PBEsol on rescaled r2SCAN geometries gives a Brᵢ center in AlTi [P4/mmm] (most stable site, Br next to 2 Al and 4 Ti, host Al displaced off the lattice sites, Br taken from HBr with release of H2) (remark: not checked against measurements; run without spin, though r2SCAN would give the crystal moments) an E_sol (no ZPE) of 3.75 eV and a solution energy with zero-point vibrational energy (ZPVE) evaluated at the r2SCAN level of 3.77 eV.
PBEsol on r2SCAN geometries predicts that Li on Si's site in Ni2Si [Pnma] (rich limits set by the pure elements or spontaneous vacancies, ignoring other compounds) (remark: not checked against measurements) has a Li impurity formation energy in the Ni-rich limit, referenced to bulk Li of -0.71 eV and a Li impurity formation energy in the Si-rich limit, referenced to bulk Li of 1.16 eV.
PBEsol on r2SCAN geometries gives a Ga(Al) center in AlSc [Pm3̄m] (remark: not checked against measurements) a defect formation energy of dissolved Ga, chemical potentials fixed by bulk Ga and bulk Al of -0.30 eV.
PBEsol on r2SCAN geometries gives an additional nickel atom in the amorphous ZrO₂ matrix (charge 0, mean over cells' lowest sites) (remark: not checked against measurements; a learned potential made the glass) an incorporation energy with respect to bulk Ni of 1.35 eV and a dissolution energy with respect to a free Ni atom of -4.11 eV.